Computed values

[optB88-vdW//rev-vdW-DF2] the reaction Ti(CH3)(NH3)Cp2* → Ti(CH3)(NH2)Cp2* + H* on N/Ti-terminated TiN(100) (remark: the same calculation in rev-vdW-DF2 missed its lab check): barrier height from the adsorbed reactant to the transition state = 0.59 eV
[DFT (r2SCAN)] amorphous In-Zn mixed oxide with a molar In-to-Zn ratio of 2:1, In atom (neighbours O at 2.10, 2.12, 2.16, 2.18 and 2.41 Å; nearest metal In at 3.27 Å; 3.98 Å from the defect) at an O vacancy (charge +1; the missing O was bonded to 4 In; nearest metals In at 1.7 Å, In at 2.4 Å, In at 2.5 Å, In at 2.8 Å and Zn at 3.6 Å) (remark: not checked against measurements; a learned potential made the glass; it may ionize in a larger cell; this method's Ga and In couplings were 30 to 70% too small in two measured radicals; the isotropic part lacks core polarization; this form is never the stable one in HSE06): ¹¹⁵In isotropic hyperfine coupling constant = 127 MHz, ¹¹⁵In hyperfine coupling tensor principal component (smallest in magnitude) = 121 MHz, principal value of A(¹¹⁵In) with the second-largest magnitude = 122 MHz, ¹¹⁵In A-tensor principal value (largest by absolute value) = 136 MHz
[DFT (r2SCAN)] amorphous phase of In-Ga-Zn-O with 4:2:3 cation stoichiometry, O atom (bonded to 3 In; 2.50 Å from the defect) at an O vacancy holding one H (charge -1; as H on metal; the missing O was bonded to 1 In, 1 Ga and 1 Zn; nearest metals Ga at 1.4 Å, In at 1.8 Å, Zn at 2.2 Å, In at 3.2 Å and Zn at 3.3 Å) (remark: not checked against measurements; a learned potential made the glass; it may ionize in a larger cell; metals trap two of the electrons, and in HSE06 such forms are almost never as stable as charge +1; without the cell's charged background, about 0.2 eV higher per unit of positive charge; with the core hole its sign may differ): initial-state O 1s core-level shift (CLS) from the mean O binding energy in the defect-free film = -0.10 eV, initial-state O 1s core-level binding energy shift relative to the same atom in the defect-free structure = -0.05 eV
[CCSD(T)//ωB97X-D3(BJ)] dissociative electron capture by gaseous FeBr2 to give FeBr + Br⁻ (remark: not checked against measurements; a ground state's spin is unsure): thermochemical reaction threshold ΔE(0 K) = 0.81 eV
[hybrid DFT (HSE06)] t-phase ZrO2 (P42/nmc) with 6.25% La (cation-site basis) and 1.56% compensating O vacancies (O-site basis), fully relaxed Zr30La2O63 supercell, one special quasi-random structure (remark: not checked against measurements; the tetragonal cell is distorted, and is tetragonal only on average): shortest pseudocubic lattice parameter = 5.115 Å, bpc (apc ≤ bpc ≤ cpc) = 5.119 Å, longest edge of the pseudocubic cell = 5.231 Å
[scalar-relativistic r²SCAN] pair of neutral He and Hg atoms in vacuum, lowest state found, repulsive part of V(R), classical collision of moving Hg with stationary He, lab-frame projectile energy (remark: not checked against measurements): nuclear stopping cross-section εn at an incident energy of 5112 eV = 365 eV Å², nuclear stopping cross-section εn at an incident energy of 15335 eV = 565 eV Å², nuclear stopping cross-section εn at an incident energy of 51115 eV = 815 eV Å², nuclear stopping cross-section εn at an incident energy of 153346 eV = 974 eV Å²
[RPBE] W self-diffusion in bulk bcc W (remark: the same calculation in r2SCAN missed its lab check): migration barrier of the W vacancy = 1.69 eV, migration barrier of the W self-interstitial = 0.00 eV
[r²SCAN+rVV10 with HSE06 band edges] h-BN in P63/mmc, Na on B's site, in the growth that favours it most, with chemical potentials relative to the elements of -0.05 eV for Na and -1.77 eV for B (remark: not converged with the cell's size; not checked against measurements): defect formation energy at the valence band maximum (q = 0) = 5.93 eV, defect formation energy at the valence band maximum (q = -1) = 8.71 eV, defect formation energy at the valence band maximum (q = -2) = 12.40 eV, defect formation energy at mid-gap = 5.93 eV
[scalar-relativistic Hartree-Fock] pair of neutral N and Tl atoms in vacuum, lowest-energy electronic solution found, vs. two non-interacting atoms (remark: not checked against measurements; lacks spin-orbit coupling, which matters here): pair potential V(r) at r = 1.4 Å = 12.37 eV, pair potential V(r) at r = 1.5 Å = 8.307 eV, pair potential V(r) at r = 1.6 Å = 5.263 eV, pair potential V(r) at r = 1.8 Å = 2.035 eV, pair potential V(r) at r = 2 Å = 0.590 eV
[r²SCAN+rVV10 with PBEsol's Born charges and ε∞] perovskite-type BiAlO3, single-domain R3c phase at 0 K, strain fixed at the stress-free geometry, pseudocubic a ≤ b ≤ c (remark: not checked against measurements; the cell is polar, so this may be a frozen ferroelectric's response): smallest eigenvalue of the static dielectric tensor = 32.2, intermediate principal static dielectric constant = 64.5, maximum principal static relative permittivity = 64.7
[DFT (r2SCAN)] amorphous InGaZnO4 with a low mass density of 4.75 g cm⁻³, O atom (bonded to 2 In and 1 Ga; 2.73 Å from the defect) at an O vacancy holding two H (charge 0; as two H on metals; the missing O was bonded to 1 In, 1 Ga and 1 Zn; nearest metals Ga at 2.0 Å, Zn at 2.2 Å, In at 2.2 Å, Ga at 3.0 Å and Zn at 3.7 Å) (remark: such values missed their lab check; a learned potential made the glass; the sign means little, as η is near 1): ¹⁷O NMR quadrupolar coupling parameter C_Q = -5.36 MHz, quadrupole asymmetry parameter η = 0.96
[rev-vdW-DF2] reaction Ni(iPr-amd)2* → Ni(CH3CH(CH3)NC(CH2)NCH(CH3)CH3)(iPr-amd)* + H* on Ni/Si-terminated NiSi(111) precovered with 2.6 Si per nm², 1.54 nm² cell, iPr-amd: N,N'-diisopropylacetamidinate (remark: this method missed its lab check on clean surfaces' barriers; the surface itself rearranges; the layer rearranges into a higher form than its reference, and a lower one may exist): barrier height from the adsorbed reactant to the transition state = 2.52 eV
[optB88-vdW//rev-vdW-DF2] the reaction Ir(EtCp)(cod)* + O* → Ir(cyclo[CCH2CH2CHCHCH2CH2CH])(EtCp)* + OH* on Ir(111), cod: 1,5-cyclooctadiene (remark: the same calculation in rev-vdW-DF2 missed its lab check; a lower path, on which other bonds change too, may exist): activation barrier from reactants adsorbed at infinite separation = 1.01 eV
[PBE0-D3(BJ)//ωB97X-D3(BJ)] gas-phase dissociation NbO(OMe)2 → Nb(OMe)2 + O (remark: not checked against measurements): BDE(0 K) = 6.97 eV
[ωB97X-D3(BJ)] gaseous SeF6⁺, doublet, in loosely held pieces, cation of: selenium hexafluoride: E_ZPE = 0.424 eV, smallest harmonic wavenumber = 99 cm⁻¹, maximum harmonic wavenumber ν̃_max = 870 cm⁻¹
[ωB97M-V//ωB97X-D3(BJ)] gas-phase dissociation WF6(PMe3)⁻ (in loosely held pieces) → WF5(PMe3) + F⁻ (remark: not checked against measurements): fragmentation energy at 0 K = 3.42 eV